Formula, Symmetry, Theory, Result
GaVC2, R3m, PET-OMat-S (machine-learned potential), VRH shear modulus G 49.52 GPa; VRH-averaged elastic modulus E 134.3 GPa; single-crystal elastic constant C11 253.5 GPa; single-crystal elastic constant C12 132.0 GPa; single-crystal elastic constant C13 102.0 GPa; single-crystal elastic constant C33 225.3 GPa
Sc2TiSiO7, Cm, SevenNet-0+D3(BJ) (machine-learned potential), VRH shear modulus G 53.54 GPa; VRH-averaged elastic modulus E 141.4 GPa; polycrystalline Poisson's ratio ν (Hill average) 0.320; polycrystalline longitudinal sound velocity 7.722 km/s; shear sound speed (polycrystalline) 3.970 km/s; Debye temperature from elastic wave velocities 572.7 K